Computed values

Zn<sub>2</sub>STe (space group P3m1)
functional: HSE06
computed band gap: 1.31 eV
experiment: ZnS0.5Te0.5 (alloy): band gap = 2.36 eV

CaPdCuGe2 (space group I-4m2)
functional: PBEsol
resistivity times mean free path, ρλ (in the basal plane): 12.16 10⁻¹⁶ Ω m²
resistivity times mean free path, ρλ (along c): 9.761 10⁻¹⁶ Ω m²
Poisson's ratio (Hill average): 0.341
longitudinal speed of sound in a polycrystal: 4.559 km/s
transverse speed of sound in a polycrystal: 2.240 km/s
elastic Debye temperature: 287.1 K

gallium(II) sulfide (space group R3m), +3% equibiaxial strain in (0001), other strain components zero
functional: PET-OMat-S+D3(BJ) (machine-learned potential)
energy relative to the unstrained cell: 16.15 meV/atom
mean in-plane stress, positive in tension: 3.759 GPa

WPdNi<sub>2</sub>Ge<sub>2</sub> (space group P4mm)
functional: LDA
remark: doubtful: it includes the strain energy of another functional's geometry
energy of formation: -0.19 eV per atom

ZrAgZn (space group P-6m2)
functional: r2SCAN
lattice constant a: 4.605 Å
lattice constant c: 2.891 Å
density: 8.270 g/cm³
mean distance to the nearest neighbour: 2.736 Å
mean distance from Ag to its 11 nearest neighbours: 2.902 Å

HfSn<sub>3</sub>S<sub>3</sub>Se<sub>5</sub> (space group P3m1)
functional: HSE06+D3(BJ)
elastic constant C13: 15.38 GPa
elastic constant C33: 43.41 GPa
elastic constant C44: 13.46 GPa
Poisson's ratio (Hill average): 0.238

HgCdTe<sub>2</sub> (space group P3m1)
functional: vdW-DF3-opt1
volume: 30.0 Å³ per atom

Li<sub>2</sub>YSbSe<sub>4</sub> (space group P2/m)
functional: r2SCAN
mean electronic relative permittivity: 8.554
long-wavelength refractive index (mean over directions): 2.925

tetradymite-type Sb<sub>2</sub>SeTe<sub>2</sub>, +4.5% [1-100]/[0001] shear strain
functional: r2SCAN+D3(BJ)
lowest optical phonon at the zone centre (negative if imaginary): 42.86 cm⁻¹

nickel monoboride (space group C2/m)
functional: PBEsol
density of states within about 0.4 eV of the Fermi level: 0.330 states/eV per atom
highest zone-centre vibration of the computed cell: 775.8 cm⁻¹

PdPt<sub>5</sub>Ag<sub>2</sub> (space group Immm), under uniaxial strain of +1.6% in the [001] direction
functional: HSE06
computed band gap: 0.00 eV

MnRu<sub>2</sub>As (space group Fm-3m)
functional: HISS
volume: 13.3 Å³ per atom

ZrTiNSe (space group R3m)
functional: PET-OMat-S (machine-learned potential)
shear modulus (Hill average): 86.92 GPa
Young's modulus (Hill average): 218.8 GPa
elastic constant C11: 247.6 GPa
elastic constant C12: 80.07 GPa
elastic constant C13: 110.3 GPa
elastic constant C33: 270.1 GPa

Mg5SSe4 (space group I4/mmm)
functional: PET-OMat-S (machine-learned potential)
volume: 20.3 Å³ per atom

Li<sub>6</sub>YLuBi<sub>4</sub> (space group C2/m)
functional: PBEsol
remark: without LO-TO splitting
top optical phonon: 389 cm⁻¹

Mo3Ag (space group P2/m)
functional: AM05
volume: 15.6 Å³ per atom